DFT results

| Formula | Space group | Case | Theory | Isotropic ¹⁷O hyperfine coupling a [MHz] | Axial ¹⁷O hyperfine coupling b (A∥ = a + 2b) [MHz] | Quadrupole coupling eQVzz/h of ¹⁷O [MHz] | Net spin on the atom (in its Voronoi cell) [electrons] |
|---|---|---|---|---|---|---|---|
| quartz (silicon dioxide) | P3_221, #154 | P substitutional on O (PO), charge 0, spin 1/2, about C1 symmetry, nucleus: O with 2 Si at 1.61 Å, 3.13 Å from the atom with the most spin | PBEsol on HSE06 geometries | -2.98 | -4.13 | -4.84 | 0.027 |
| monoclinic HfO2 | P21/c | interstitial Ti, charge +3, spin 1/2, about C1 symmetry, nucleus: O with 1 Ti at 1.95 Å and 3 Hf at 2.13 to 2.23 Å, 1.95 Å from the atom with the most spin | PBEsol on HSE06 geometries | -0.39 | -6.91 | -0.70 | 0.050 |